Calculations on the (001) surface of Zr2InN in Cmcm (6.9 Å film) with HSE yield an E_vac − EF of 3.44 eV. With r²SCAN, we obtain for TiIrRh in P2/c a mean density of states in a window of roughly ±0.4 eV centred on EF of 0.644 states/eV per atom. Calculations on N substituting for C (next to 2 Hf, 3 Ta and 1 V) in C₄HfTa₄V in P2/m (substituted fraction x = 1/16) with HSE yield a mean density of states in a window of roughly ±0.4 eV centred on EF of 0.268 states/eV per atom. With OFR2, we obtain for K2BaBiH in P2/m a calculated largest spacing between adjacent energy levels near the Fermi level of 0.664 eV and a calculated highest occupied to lowest unoccupied eigenvalue gap of 0.664 eV. With HSE, we obtain for Be₃Cr₄Ru₈Sn in Pm3̄m a calculated bandgap of 0.00 eV. Calculations on Al substituting for Ta in wolframite-type ScTaO4 in P2/c (1 in 4) with GGA-PBEsol yield a substitutional energy of 5.57 eV. Calculations on Bi substituting for Sb in Ga₄GeSb₂Se in I4̄2m (substituted fraction x = 1/10) with r²SCAN yield a lattice constant a of 5.956 Å, a lattice parameter c of 11.93 Å, a mean dopant–neighbour distance over the 4 closest atoms of 2.685 Å and a ΔV_atom/V_atom of 0.525 %. Calculations on the (100) surface of LaTi2Rh2 in I4/mmm (6.4 Å film) with HSE yield a calculated bandgap of 0.00 eV. With GGA-PBEsol, we obtain for Rh substituting for Co in Zr3Co2PtAl3 in P-62m (1 in 6) a substitutional energy of -0.85 eV. With r²SCAN, we obtain for Si substituting for Nb in Nb₃Se₄ in P6₃/m (substituted fraction x = 1/12) a mean density of states in a window of roughly ±0.4 eV centred on EF of 0.385 states/eV per atom. With rVV10, we obtain for S substituting for O in FeC₆N₆H₈O₂ in C2/m (substituted fraction x = 1/4) a mean nearest-neighbor distance dNN of the dopant site of 1.352 Å and a ΔV_atom/V_atom of 4.282 %. Calculations on PSbSc₂ in C2/m with r²SCAN yield an average volume per atom of 21.9 A^3/atom. Calculations on the (110) surface of Cu3GeO4 in Pmn21 (8.3 Å film) with HSE yield a max. atomic spin moment ms of 0.574 μB. With r2SCAN+SOC, we obtain for a neutral Ca vacancy (17-fold site) in Ca3Mg3In8 in C2/m (28-atom cell, from the pure elements) (remark: doubtful: it includes the strain energy of another functional's geometry) a formation energy E_f of 1.97 eV. With GGA-PBEsol, we obtain for CuS₄Se₄Zr₄ in F4̄3m a lowest zone-center optical phonon frequency (negative if imaginary) of 72.78 cm^-1. With HSE12s, we obtain for NbFe4B2 in Cmmm a calculated bandgap of 0.00 eV. Calculations on the (110) surface of IrCuO4 in I41md (4.4 Å film) with r²SCAN yield a mean density of states in a window of roughly ±0.2 eV centred on EF of 0.937 states/eV per atom. Calculations on a 2D sheet of AlLiP₂S₆ in C2/c (2 ML) with mBEEF yield a valence band maximum below the vacuum level of 6.99 eV. With GW (G₀W₀@r2SCAN), we obtain for a 2D sheet of Mo₄SSe₇ in R3m (2 ML) a calculated bandgap of 1.88 eV. With SCAN, we obtain for BaSrTa2N2O4 in Cm an average electron effective mass of 0.47 m₀. With r²SCAN, we obtain for a neutral missing F atom (4-fold site) in BF₅Li₂ in I4₁/amd (supercell of 32 atoms) a total magnetic moment per cell of 1 μB and a max. atomic spin moment ms of 0.012 μB. With HSEsol, we obtain for AlGe₂Ni₂Ta in I4mm a mean density of states in a window of roughly ±0.4 eV centred on EF of 0.275 states/eV per atom. Calculations on Nb substituting for Sc in C15 Ni₂Sc (substituted fraction x = 1/8) with r²SCAN yield a lattice constant a of 6.838 Å, a mean dopant–neighbour distance over the 16 closest atoms of 2.841 Å and a ΔV_atom/V_atom of -0.697 %. With BEEF-vdW, we obtain for a neutral Ti interstitial in TiPt5P in P4/mmm (28-atom cell, from the pure elements) (remark: doubtful: it includes the strain energy of another functional's geometry) a formation energy E_f of 2.79 eV.